First-principles data

crystal	symmetry	case	method	remark	result
zirconium tin sulfide ZrSnS4	C2/m, no. 12	isolated sheet, 2 layers	HSE06+D3(BJ)	-	mean electron mass 0.70 electron masses
rubidium manganese selenide RbMnSe2	I-4m2, no. 119	(100) facet, 7.9 Å film	DFT (LDA)	-	density of states within about 0.2 eV of the Fermi level 0.767 states/eV per atom; spin polarisation near the Fermi level 23.87 %; largest spin moment on one atom 3.519 μB
Al3In2As3Sb2	Imm2, no. 44	neutral As vacancy (V_{As}) (site 1 of 3), 50-atom cell, from the pure elements	DFT-r2SCAN	-	defect formation energy 3.19 eV
tin oxide SnO	P2_12_12_1, no. 19	N substitutional on O (N_{O}) (site 2 of 2), 1 in 16	SOGGA11	-	calculated gap between filled and empty levels 0.000 eV
BeCu2SnTe4	I-4	Zn substituting for Cu (site 1 of 2), 1 in 8	DFT-HSE06	doubtful	calculated widest gap near the Fermi level 0.708 eV
Mg3Sc4Al intermetallic	P4/mmm, no. 123	-	vdW-DF2	doubtful: it includes the strain energy of another functional's geometry	energy of formation -0.15 eV per atom
hexagonal GaYO3	P6_3cm, no. 185	Re substitutional on Ga (Re_{Ga}), 1 in 6	r2SCAN+rVV10	-	net spin moment of the cell 4 μB; largest spin moment on one atom 2.046 μB
Sn6SiO8	I-4m2, no. 119	Li substitutional on Sn (Li_{Sn}), 1 in 12	DFT-HSE06	-	calculated gap between filled and empty levels 0.000 eV